* PtNiSi2(100) slab (Pmn2_1, #31), 5.3 Å thin film: PBE surface formation energy 1.54 J/m2
* YScTa2O8 (P1, #1): MACE-MPA-0 (machine-learned potential) cell volume per atom 11.8 Å3/atom
* MgGa3 (P6_3/mmc, #194), neutral Mg-on-Ga antisite defect, 24 atoms/cell: LDA (remark: doubtful) density of states within about 0.4 eV of the Fermi energy 0.409 states/eV per atom
* L12 HfRh3, Sc-on-Hf substitution, 1 out of 8: revTPSS density of states within about 0.4 eV of the Fermi energy 0.863 states/eV per atom
* TaMoSSe3 (P3m1, #156), neutral Mo-site vacancy, 24 atoms/cell: PBE+D3(BJ) mean radial displacement of the defect's first coordination shell (positive outward) -0.027 Å, maximum atomic displacement in the host lattice 0.048 Å
* titania-II(100) slab, 4.5 Å thin film: LDA surface formation energy 1.52 J/m2; vs observed: TiO2 (rutile, P42/mnm): mean surface energy 2.2 J/m² (anhydrous surface)
* Ta2Se (P4/nmm), neutral Ta vacancy (8-fold site), 24-atom cell, Ta-rich: r²SCAN+D3(BJ) defect formation energy 1.03 eV
* NbW4 (I4/mmm, #139), neutral W-site vacancy (next to 8 W), 25-site supercell, μ_W at the W-rich limit: PBEsol defect formation energy 4.38 eV